DFT results

With r2SCAN+rVV10, we obtain for C6H5F4NO3S in P21/c a n(C 2p) per atom summed over filled states of 2.6, a centre of gravity of the occupied C 2p states with respect to the top of the valence band of -5.25 eV, a n(H 1s) per atom summed over filled states of 0.7, a centre of gravity of the occupied H 1s states with respect to the top of the valence band of -5.95 eV, a n(O 2p) per atom summed over filled states of 4.9 and a centre of gravity of the occupied O 2p states with respect to the top of the valence band of -2.43 eV.
Calculations on MoPt2Ti5 in I4/mmm with DFT-r2SCAN yield a n(Ti 3d) per atom summed over filled states of 2.9, a barycentre of the filled part of the Ti 3d band referenced to the Fermi energy of -1.72 eV, a n(Mo 4d) per atom summed over filled states of 5.5, a barycentre of the filled part of the Mo 4d band referenced to the Fermi energy of -1.76 eV, a n(Pt 5d) per atom summed over filled states of 8.9 and a barycentre of the filled part of the Pt 5d band referenced to the Fermi energy of -4.24 eV.
With DFT-r2SCAN, we obtain for Na2O9P2U in Pna21 a n(O 2p) per atom summed over filled states of 4.8 and a centre of gravity of the occupied O 2p states with respect to the top of the valence band of -2.53 eV.
With DFT-r2SCAN, we obtain for Sc5NiPt4 in P4/mmm a n(Sc 3d) per atom summed over filled states of 1.8, a barycentre of the filled part of the Sc 3d band referenced to the Fermi energy of -2.90 eV, a n(Ni 3d) per atom summed over filled states of 8.9, a barycentre of the filled part of the Ni 3d band referenced to the Fermi energy of -2.01 eV, a n(Pt 5d) per atom summed over filled states of 9.0 and a barycentre of the filled part of the Pt 5d band referenced to the Fermi energy of -3.87 eV.
Calculations on Ba3CuSn3 in C2/m with DFT-r2SCAN yield a n(Sn 5p) per atom summed over filled states of 3.6 and a barycentre of the filled part of the Sn 5p band referenced to the Fermi energy of -1.53 eV.
Calculations on FeMo5 in Cmmm with DFT-r2SCAN yield a n(Mo 4d) per atom summed over filled states of 5.2, a barycentre of the filled part of the Mo 4d band referenced to the Fermi energy of -2.83 eV, a n(Fe 3d) per atom summed over filled states of 6.5 and a barycentre of the filled part of the Fe 3d band referenced to the Fermi energy of -3.05 eV.
With DFT-r2SCAN, we obtain for Cs2F6LiY in Fm-3m a n(Cs 5p) per atom summed over filled states of 5.9, a centre of gravity of the occupied Cs 5p states with respect to the top of the valence band of -4.02 eV, a n(Y 4d) per atom summed over filled states of 1.0, a centre of gravity of the occupied Y 4d states with respect to the top of the valence band of -1.52 eV, a n(F 2p) per atom summed over filled states of 5.7 and a centre of gravity of the occupied F 2p states with respect to the top of the valence band of -0.66 eV.
Calculations on Se6Tl3U2Y in C2/m with r2SCAN+rVV10 yield a n(Tl 6s) per atom summed over filled states of 1.9, a centre of gravity of the occupied Tl 6s states with respect to the top of the valence band of -5.63 eV, a n(Tl 6p) per atom summed over filled states of 0.9, a n(Y 4d) per atom summed over filled states of 1.8, a n(U 6d) per atom summed over filled states of 2.0 and a n(U 5f) per atom summed over filled states of 3.1.
Calculations on Ag6ScZn5 in Cmmm with DFT-r2SCAN yield a n(Sc 3d) per atom summed over filled states of 2.1, a barycentre of the filled part of the Sc 3d band referenced to the Fermi energy of -2.12 eV, a n(Ag 4d) per atom summed over filled states of 9.8, a barycentre of the filled part of the Ag 4d band referenced to the Fermi energy of -5.41 eV, a n(Zn 3d) per atom summed over filled states of 10 and a barycentre of the filled part of the Zn 3d band referenced to the Fermi energy of -7.74 eV.
With DFT-r2SCAN, we obtain for N5Y6 in C2/m a n(Y 4d) per atom summed over filled states of 1.6, a barycentre of the filled part of the Y 4d band referenced to the Fermi energy of -3.01 eV, a n(N 2p) per atom summed over filled states of 4.2 and a barycentre of the filled part of the N 2p band referenced to the Fermi energy of -3.40 eV.
Calculations on CoCu2Mn3O24P6 in P1 with r2SCAN+U yield a n(P 3p) per atom summed over filled states of 1.0, a centre of gravity of the occupied P 3p states with respect to the top of the valence band of -5.97 eV, a n(O 2p) per atom summed over filled states of 5.0 and a centre of gravity of the occupied O 2p states with respect to the top of the valence band of -3.81 eV.
Calculations on B7Li5O14Rb2 in Ama2 with DFT-r2SCAN yield a n(Rb 4p) per atom summed over filled states of 6.0, a centre of gravity of the occupied Rb 4p states with respect to the top of the valence band of -9.22 eV, a n(B 2p) per atom summed over filled states of 1.1, a centre of gravity of the occupied B 2p states with respect to the top of the valence band of -5.08 eV, a n(O 2p) per atom summed over filled states of 5.0 and a centre of gravity of the occupied O 2p states with respect to the top of the valence band of -2.99 eV.